Computed values

Crystal	Space group	Case	Method	Remark	Result
mercury barium copper oxide HgBa2CuO4	P4/mmm	-	PBE	-	electronic DOS in a window of about ±0.2 eV centered on the Fermi energy 0.089 states/eV per atom
PbGeCSi	R3m	at 4 GPa	r²SCAN	-	electronic DOS in a window of about ±0.2 eV centered on the Fermi energy 0.330 states/eV per atom; average band velocity magnitude at E_F 10.12 10⁵ m/s
NbMoSe2Te2	P2/m	-	LDA	doubtful: it relaxed to a cell whose proportions differ from the given one's by over 8%	electronic DOS in a window of about ±0.2 eV centered on the Fermi energy 0.530 states/eV per atom
Ni-Cu-Al compound NiCu3Al4	Pmmm	+1.2% uniaxial strain along [100]	PBEsol	doubtful: the k-mesh, or the interpolation on it, may be too coarse	electronic DOS in a window of about ±0.2 eV centered on the Fermi energy 0.221 states/eV per atom